{"formula": "bare W(110) versus methylated amorphous SiO₂ (a model of SiOCH), with 2.8 Si-CH₃ and 1.4 OH per nm²", "case": "initial uptake of pentakis(dimethylamido)tantalum after the inhibitor acetic acid (100 Pa; a layer with a one-molecule gap in each cell wherever it stays, which leaves SiOCH with none), precursor partial pressure 10 Pa", "xc": "transition-state theory on optB88-vdW//r2SCAN+rVV10 (no better than guessing on published processes)", "remark": "r2SCAN+rVV10 missed its lab check on sticking probabilities; first steps on ideal surfaces, not a film's selectivity; one patch of a glass that a learned potential made; the slab may have a lower form; this approach missed its lab check on selectivity; uptake on W(110) is rough", "log10(R_W(110)/R_SiOCH) for uptake at 150 °C": -81.0, "log10(R_W(110)/R_SiOCH) for uptake at 250 °C": -67.4, "log10(R_W(110)/R_SiOCH) for uptake at 350 °C": -58.2}